DFT results

- pseudomorphic Al0.25Ga0.75N on GaN(0001), Ga atom (bonded to 3 N at 1.87 Å; 2.4 Å from the defect's centre; 6.0 Å into the Al0.25Ga0.75N from the interface at the N face (000-1) of GaN) at an N vacancy (charge +3; 6.1 Å into the Al0.25Ga0.75N from the interface at the Ga face (0001) of GaN) in a stack: DFT-HSE06 (remark: one small model of the interface; the alloy is an ordered stand-in) IAO atomic charge of gallium in the electronic ground state 0.89 e
- amorphous In3GaZn2O8 with an amorphous Al2O3 overlayer, Ga atom (bonded to 4 O at 1.91 to 2.08 Å and 1 N at 2.04 Å; bonded to the added N; 1.0 Å into the amorphous In3GaZn2O8 from the interface) at an O vacancy with added N (charge +1; 0.1 Å into the amorphous In3GaZn2O8 from the interface) in a stack: DFT-HSE06 (remark: one small model of the interface) IAO atomic charge of gallium in the electronic ground state 1.03 e